DFT results

formula; space group; theory; result
PdGa2O5 (palladium gallium oxide); C2/c; r2SCAN+rVV10; "D_calc 6.66 g/cm^3; E_compound − E_competing phases 16 meV atom⁻¹; cohesive energy (E_coh) 4.61 eV atom⁻¹"
Co3WN5 (cobalt tungsten nitride); P3m1; r2SCAN meta-GGA; "D_calc 8.14 g/cm^3; cohesive energy (E_coh) 5.15 eV atom⁻¹; density of states at the Fermi energy 0.206 per eV per atom"
Y4CoSi2 (yttrium cobalt silicide); Pnma; r2SCAN meta-GGA; "D_calc 4.65 g/cm^3; E_compound − E_competing phases 37 meV atom⁻¹; cohesive energy (E_coh) 4.95 eV atom⁻¹; density of states at the Fermi energy 0.49 per eV per atom"
YRu2O6 (yttrium ruthenium oxide); Pbcn; r2SCAN meta-GGA; "D_calc 6.23 g/cm^3; cohesive energy (E_coh) 5.66 eV atom⁻¹; density of states at the Fermi energy 0.172 per eV per atom"